Within r2SCAN, Sr4Mg3Ag (P4/mmm) is found to have a Sr 4d PDOS at EF (states/eV/Sr atom) of 1.01 and an Ag 4d PDOS at EF (states/eV/Ag atom) of 0.026. CaInGa (P63mc) was studied in r2SCAN, where its shear modulus μ equals 41.0 GPa, its modulus of elasticity in tension equals 96.5 GPa, its Poisson ratio equals 0.18, its density ρ equals 5.19 g/cm³, its bulk modulus equals 48.6 GPa and its universal anisotropy equals 0.22. Within r2SCAN, HfVCu2Ge4 (P4mm) is found to have a cell volume per atom of 15 Å^3/atom. Within r2SCAN, CaCoP (P213) is found to have a minimum cobalt–phosphorus bond distance d_min of 2.14 Å and a minimum calcium–phosphorus bond distance d_min of 2.93 Å. Y3IrIn3Ge2 (P-62m) was studied in r2SCAN, where its intraband plasma frequency equals 2.82 eV, its rms band velocity at the Fermi level equals 5.38 ×10⁵ m/s, its ρλ equals 34.1 ×10⁻¹⁶ Ω m², its minimum plasma frequency equals 2.66 eV, its largest principal value of ωp equals 3.11 eV and its resistivity scaling figure of merit ρλ for the best axis equals 24.8 ×10⁻¹⁶ Ω m². Within HSE06, FePd2Cu2 (C2/m) is found to have a computed electronic band gap of 0.0 eV. TaMo3Se2S6 (Pmm2) was studied in r2SCAN+rVV10, where its elastic tensor component C11 equals 215 GPa, its elastic tensor component C12 equals 10.4 GPa, its elastic tensor component C13 equals 54.5 GPa, its elastic tensor component C22 equals 54.0 GPa, its elastic tensor component C23 equals 10.8 GPa and its elastic tensor component C33 equals 212 GPa. Y6Bi2SbTe3 (C2/m) was studied in r2SCAN+rVV10, where its absorption cross section per particle volume (C_abs/V) for a small sphere immersed in water, 400 to 700 nm equals 11 μm²/μm³ and its absorption cross section per particle volume (C_abs/V) for a small sphere immersed in water, 700 to 1350 nm equals 16 μm²/μm³. Within r2SCAN, Yb2TcH6 (Fm-3m) is found to have a computed band gap in the presence of spin-orbit coupling of 0.00 eV. Within r2SCAN, Sr2Pd4InSn3 (P-4m2) is found to have a cell volume per atom of 23 Å^3/atom. RbCu2HfCl8 (P-1) was studied in r2SCAN+U+rVV10, where its mean Cu spin moment together with the spin it induces in its surroundings equals 0.50 Bohr magnetons. Within r2SCAN, WCrMn2Fe2Al2 (P-4m2) is found to have a zz component of the Mn electric-field-gradient tensor in its principal axis system of -2.64 ×10²¹ V/m², an EFG asymmetry (Mn) of 0.63, a magnitude of CQ(Mn) of 21.1 MHz, a highest ν_NQR(Mn) of 5.93 MHz, a zz component of the Fe electric-field-gradient tensor in its principal axis system of -3.58 ×10²¹ V/m² and an EFG asymmetry (Fe) of 0.40. Within r2SCAN, YTi4Co5 (P4/mmm) is found to have an intraband plasma frequency of 3.45 eV, an rms band velocity at the Fermi level of 3.59 ×10⁵ m/s, a ρλ of 16.0 ×10⁻¹⁶ Ω m², a minimum plasma frequency of 2.78 eV, a largest principal value of ωp of 3.73 eV and a resistivity scaling figure of merit ρλ for the best axis of 14.1 ×10⁻¹⁶ Ω m². Ag3(NO3)2(SCN) (P-1) was studied in r2SCAN, where its ratio of bulk to shear moduli (K/G) equals 4.62, its longitudinal wave speed cL equals 3.12 km/s, its shear sound velocity equals 1.28 km/s, its Debye sound velocity vD equals 1.45 km/s, its Debye temperature θD equals 179 K and its κph,min equals 0.55 W/mK. Within r2SCAN+rVV10, C32H24N2O14Rh2 (P-1) is found to have an energy above the ground-state hull of 377 meV/atom, an E_coh of 5.13 eV/atom and a density ρ of 1.82 g/cm³. Cs2K3CuSb2 (R-3m) was studied in HSE06, where its computed minimum vertical gap between the valence and conduction bands equals 1.87 eV, its computed band gap in the presence of spin-orbit coupling equals 1.58 eV and its computed minimum direct band gap with spin-orbit coupling equals 1.72 eV.